## 4H-SiC with SiO2 films on its polar faces (model 4), C atom (bonded to 1 P at 1.80 Å and 3 Si at 1.90 to 1.96 Å; bonded to the added P; 1.3 Å into the 4H-SiC from the interface at the Si face (0001) of 4H-SiC) at a C dangling bond (backed by three C, a C on a Si site of the top layer) with P in place of the C (charge +1; spin moment 1 μB; 0.8 Å into the 4H-SiC from the interface at the Si face (0001) of 4H-SiC) in a stack
HSE06 ΔSCF results
remark: atoms' shifts narrowly missed their lab check; one small model of the interface; the mean of any spin-split line
C 1s binding energy shift with respect to the same atom without the defect: 0.72 eV

## bare (10-10)-oriented β-Si3N4 surface, C atom (in C2H6N; bonded to 3 H and N; one of 2 alike) of reacted Hf(NMe2)4 (split into C6H17HfN3 (on N and Si), H (on N) and C2H6N (on Si)), at a coverage of 0.76/nm²
HSE06 ΔSCF on r²SCAN+rVV10 geometries results
remark: not checked against measurements; other products may be lower
C 1s CLS referenced to C bonded to 3 H and N in free Hf(NMe2)4, average of 8 like atoms: 0.67 eV

## OH-terminated α-cristobalite SiO2(101) bearing 4.9 single Si–OH groups per square nanometer, C atom (in a molecule with no bond to the surface; bonded to 2 H and 2 C; one of 2 alike) of intact adsorbed BuSH, at a coverage of 0.61/nm²
HSE06 ΔSCF on r²SCAN+rVV10 geometries results
remark: not checked against measurements
core-level C 1s binding-energy shift (relative to C bonded to 2 H and 2 C in gaseous BuSH, the lower in binding energy of 2 such): -0.44 eV

## dimerized Si(100) (2×1) fully covered by OH/H pairs, one per dimer, with the OH groups in line along one side of the row, C atom (in C2H2; bonded to H and C, and to Si of the surface; one of 2 alike) of reacted C2H2 (inserted into a surface Si-Si bond), at a coverage of 0.85/nm²
r²SCAN ΔSCF on r²SCAN+rVV10 geometries results
remark: not checked against measurements; the surface is metastable, as it has a lower form; other products may be lower; less sure, as electrons probably drifted into a level that the hole pulls down
C 1s XPS chemical shift vs. C bonded to both H and C in the free C2H2 molecule: -3.18 eV
final-state screening contribution to the C 1s XPS shift with respect to C bonded to H and C in gas-phase C2H2: -3.28 eV